Computed values

[r2SCAN] Sc3Ti3N5 (Pmmm): G = 139 GPa, Young's modulus = 343 GPa
[r2SCAN] tetragonal VMnCoIr₅ (P4/mmm): G = 173 GPa, Young's modulus = 430 GPa
[r2SCAN] monoclinic ordered Hf₀.₅Zr₀.₅F₄ (C2): G = 84 GPa, Young's modulus = 211 GPa
[r2SCAN+rVV10] cubic RhSbSe (P2₁3): magnetization M = 0.00 μ_B/atom
[r2SCAN] cubic TaSi₄N₇ (F4̄3m), (110) surface (remark: may be polar): surface energy γ = 2.80 J/m2
[r2SCAN] D019 WIr₃ (P6₃/mmc): average energy of a set of vacancies = 2.01 eV
[r2SCAN+rVV10] monoclinic Cs₂ScTiO₃N (P2₁/m): cell volume per atom = 18.1 Å³ per atom
[r2SCAN] Ca3(AsO4)2 (R-3c): cell volume per atom = 13.2 Å³ per atom
[r2SCAN] trigonal CaMgCdP₂ (P3m1), (011̄1) surface: surface energy γ = 0.61 J/m2
[r2SCAN] tetragonal Ba₄ScZr₂TaO₁₂ (I4/mmm): density ρ = 6.61 g/cm3, energy relative to competing phases = 14 meV atom⁻¹, cohesive energy of the solid = 6.81 eV atom⁻¹
[r2SCAN+rVV10] triclinic Rh₅Bi₈ (P1̄), (11̄0) surface: surface energy γ = 0.83 J/m2
[r2SCAN] triclinic NaMg₆AlGe₃O₁₃(OH)F (P1̄): density ρ = 3.69 g/cm3, energy relative to competing phases = 26 meV atom⁻¹, cohesive energy of the solid = 5.14 eV atom⁻¹
[r2SCAN] tetragonal Ba₂La₇As₃Se₄S₂ (I4/mmm): density ρ = 5.75 g/cm3, energy relative to competing phases = 40 meV atom⁻¹, cohesive energy of the solid = 5.30 eV atom⁻¹, total density of states (TDOS) at E_F = 0.35 per eV per atom
[HSE06] tetragonal LaMg₂TaO₆ (P4₂/n): computed E_g (direct) = 5.62 eV
[r2SCAN] tetragonal TiSn₄Ge₃O₁₂ (I4̄2d): computed electronic band gap = 2.57 eV
[r2SCAN+rVV10] orthorhombic Zn₄Sb₂Te₃ (P222₁), (010) surface: surface energy γ = 0.49 J/m2
[r2SCAN] LiY2Mg10Si (P4/nmm) (remark: the magnetic order is undecided): magnetization M = 0.04 μ_B/atom
[r2SCAN] orthorhombic BaMgH₃Cl (Pnma), (102) surface: ionization potential (IP) = 5.32 eV
[r2SCAN] L12 Mn3Ge (Pm-3m), (111) surface: O adsorption energy (r2SCAN) = -1.40 eV, C adsorption energy (r2SCAN) = 2.32 eV, r²SCAN adsorption energy difference ΔE_C* − ΔE_O* = 3.72 eV
[r2SCAN] trigonal PbBiInSn₆Te₉ (P3): cell volume per atom = 33.2 Å³ per atom
[r2SCAN+U] α-Cu₂As₂O₇, (110) surface: ionization potential (IP) = 7.64 eV
[r2SCAN] hexagonal VW₃C₄ (P6₃/mmc) (remark: the magnetic order is undecided): largest atom-resolved magnetic moment = 0.64 Bohr magnetons, saturation magnetization = 0.11 T, magnitude of the spin polarisation P at the Fermi energy = 50 %, lowest energy among non-FM spin configurations, referenced to FM = 3 meV per magnetic atom
[r2SCAN] Ca6Mg20In3 (R-3m): density ρ = 2.36 g/cm3, energy relative to competing phases = 22 meV atom⁻¹, cohesive energy of the solid = 2.02 eV atom⁻¹, total density of states (TDOS) at E_F = 0.52 per eV per atom
[r2SCAN+U] sigma-Ni2P2O7 (P21/c): magnetization M = 0.00 μ_B/atom
[r2SCAN] hexagonal Ni₃Pt₃GeSi₂ (P6̄2m), (303̄2) surface, no spin: surface energy γ = 1.57 J/m2
[r2SCAN] Zn3RhSe4 (P-43m): magnetization M = 0.00 μ_B/atom
[r2SCAN+rVV10] cubic Na₄RuPt₆Bi₆ (Im3̄m): cell volume per atom = 20.5 Å³ per atom
[G0W0 with spin-orbit coupling] hexagonal HfS₂ (P6₃mc): computed electronic band gap = 2.43 eV; vs experimental value: HfS2 (P-3m1): band gap 1.96 eV (indirect)
[the study of adsorption in HSE06+D4 (starting from r2SCAN's structures)] monoclinic NiV₂O₆ (P2/m), (001) surface, slab: large: adsorption energy E_ads of OH calculated using HSE06 with the D4 dispersion correction = 2.32 eV
[r2SCAN] rhombohedral LiInO₂ (R3̄m): G = 50 GPa, Young's modulus = 130 GPa
[r2SCAN+U] hexagonal ordered W₀.₅Mo₀.₅O₃ (P6̄): computed electronic band gap = 3.03 eV
[r2SCAN] hexagonal BaZrP₂ (P6₃/mmc): magnetization M = 0.00 μ_B/atom